* Mg5ZnO6 (space group P-3m1, No. 164): DSH calculated lowest direct bandgap 7.016 eV
* B2NP (space group P-4m2, No. 115), +2% strain along [001], no Poisson relaxation: r2SCAN+D4 calculated lowest direct bandgap 0.766 eV
* 33R-silicon carbide, -1% equibiaxial strain in (11-20): v2-sregTM calculated lowest direct bandgap 3.166 eV [observed: unstrained SiC (cubic, F-43m): smallest direct gap = 6.0 eV (300 K)]
* Si7Ge9 (space group P3m1, No. 156), +1.6% uniaxial deformation along [0001]: HISS calculated lowest direct bandgap 1.424 eV, ΔE vs. the undeformed cell 3.489 meV/atom, σ_uniaxial (tensile > 0) 3.265 GPa
* Zn5S2SeTe2 (space group Cm, No. 8), -1% equibiaxial strain in (001): GW (G0W0 from r2SCAN) calculated lowest direct bandgap 2.256 eV
* SrMg2Sb2O8 (space group R-3, No. 148), same cell size and shape as SrMg2P2O8: DD-r2SCANH calculated lowest direct bandgap 5.626 eV
* GeAs2Te4 (space group R-3m, No. 166): DFT-HSE06 calculated lowest direct bandgap 0.524 eV
* NaICl2 (space group C2/c, No. 15), (001)-plane biaxial strain: +2%, cell clamped out of plane: MS-B86bl calculated lowest direct bandgap 2.180 eV